Compound; Method; Remark; Reaction energy (each species adsorbed separately) [eV]
CH2N* dissociation to CH2* + N* at the (111) surface of nickel; optB88-vdW//rev-vdW-DF2; not checked against measurements; 0.39
ring opening of adsorbed cyclo[C(CHC)CCCHCH] to CCHCHC(C)CHC* on Ru(0001); rev-vdW-DF2; not checked against measurements; -0.88